initially bare Al(111), after adsorbing 7.3 F per nm², 0.83 nm² cell; r2SCAN+rVV10 (remark: a rebuilt layer, which a real surface needn't reach; from a provisional projection); mean ICOHP of the intact back bonds to Al before the modification (surface Al bonded to 1 F of the added atoms): -1.92 eV; mean ICOHP of the intact back bonds to Al after the modification (surface Al bonded to 1 F of the added atoms): -2.07 eV
restructured a-Al$_2$O$_3$ with F after adsorption of 3.6 HF molecules per nm², periodic surface cell, 1.11 nm² in area; r2SCAN+rVV10 (remark: a rebuilt layer, which a real surface needn't reach; from a provisional projection; one patch of a glass that a learned potential made); mean ICOHP of the intact back bonds to Al before the modification (surface O bonded to 1 H of the added atoms): -6.01 eV; mean ICOHP of the intact back bonds to Al after the modification (surface O bonded to 1 H of the added atoms): -5.53 eV
RuAl(110) surface carrying 8.0 adsorbed iodine atoms per nm², with no adsorbates beforehand, periodic surface cell, 1.00 nm² in area; r2SCAN+rVV10 (remark: from a provisional projection; r2SCAN+rVV10's magnetism here may be an artefact); mean ICOHP of the intact back bonds to Al before the modification (surface Ru bonded to 2 I of the added atoms): -1.94 eV; mean ICOHP of the intact back bonds to Al after the modification (surface Ru bonded to 2 I of the added atoms): -1.68 eV
initially bare AlN(10-10), after adsorbing 2.2 H per nm², 0.93 nm² cell; r2SCAN+rVV10 (remark: from a provisional projection); mean ICOHP of the intact back bonds to Al before the modification (surface N bonded to 1 H of the added atoms): -6.81 eV; mean ICOHP of the intact back bonds to Al after the modification (surface N bonded to 1 H of the added atoms): -5.39 eV
NiAl(110) surface carrying 8.7 adsorbed chlorine atoms per nm², with no adsorbates beforehand, periodic surface cell, 0.92 nm² in area; r2SCAN+rVV10 (remark: from a provisional projection); mean ICOHP of the intact back bonds to Al before the modification (surface Ni bonded to 1 Cl of the added atoms): -1.56 eV; mean ICOHP of the intact back bonds to Al after the modification (surface Ni bonded to 1 Cl of the added atoms): -1.46 eV